crystal & space group & functional & result & lab value \\
\hline
Lu$_5$O$_{12}$Tm$_3$ & R$\bar{3}$ & HSE06 & calculated density 9.32 g/cm3; formation energy ΔE$_{cp}$ relative to the most competing phases 0 meV/atom & - \\
O$_3$SiV & R$\bar{3}$ & r²SCAN+U & calculated density 4.61 g/cm3; formation energy ΔE$_{cp}$ relative to the most competing phases 110 meV/atom & - \\
Be$_3$LaRh$_2$ & P6/mmm & LDA & calculated density 7.40 g/cm3; formation energy ΔE$_{cp}$ relative to the most competing phases 156 meV/atom; electronic density of states at the Fermi level N(E$_F$) 0.46 per eV per atom & - \\
RuSi$_2$Zr$_6$ & P$\bar{6}$2m & r2SCAN & calculated density 6.60 g/cm3; formation energy ΔE$_{cp}$ relative to the most competing phases 113 meV/atom; cohesion energy 6.12 eV per atom; electronic density of states at the Fermi level N(E$_F$) 1.11 per eV per atom & - \\
Al$_4$CuSc & I4/mmm & r2SCAN & calculated density 3.82 g/cm3; formation energy ΔE$_{cp}$ relative to the most competing phases 17 meV/atom; cohesion energy 4.11 eV per atom; electronic density of states at the Fermi level N(E$_F$) 0.24 per eV per atom & - \\
Se$_2$SnY$_3$ & P$\bar{3}$m1 & r2SCAN & calculated density 5.73 g/cm3; formation energy ΔE$_{cp}$ relative to the most competing phases 58 meV/atom; cohesion energy 5.07 eV per atom; electronic density of states at the Fermi level N(E$_F$) 0.34 per eV per atom & - \\
potassium β-alumina (Al$_{11}$KO$_{17}$) & - & r2SCAN & calculated density 3.27 g/cm3; formation energy ΔE$_{cp}$ relative to the most competing phases -10 meV/atom; cohesion energy 6.31 eV per atom & density = 3.3 g/cm³ (β-alumina) \\
MoS$_2$Tl & P6$_3$/mmc & rev-vdW-DF2 & calculated density 7.40 g/cm3; formation energy ΔE$_{cp}$ relative to the most competing phases 63 meV/atom; electronic density of states at the Fermi level N(E$_F$) 0.50 per eV per atom & - \\
Cu$_2$O & Cmce & r²SCAN+U & calculated density 6.27 g/cm3; formation energy ΔE$_{cp}$ relative to the most competing phases 54 meV/atom & Cu2O (cubic, Pn-3m): density = 6 g/cm³ (298 K) \\
Ta2AuC & P63/mmc & r2SCAN & calculated density 16.10 g/cm3; formation energy ΔE$_{cp}$ relative to the most competing phases 33 meV/atom; cohesion energy 7.23 eV per atom; electronic density of states at the Fermi level N(E$_F$) 0.48 per eV per atom & - \\
AgNa$_5$P$_2$ & Pmn2$_1$ & r2SCAN & calculated density 2.59 g/cm3; formation energy ΔE$_{cp}$ relative to the most competing phases 26 meV/atom; cohesion energy 2.30 eV per atom & - \\
Al$_4$Ru & Cmmm & r2SCAN & calculated density 4.28 g/cm3; cohesion energy 4.47 eV per atom; electronic density of states at the Fermi level N(E$_F$) 0.391 per eV per atom & - \\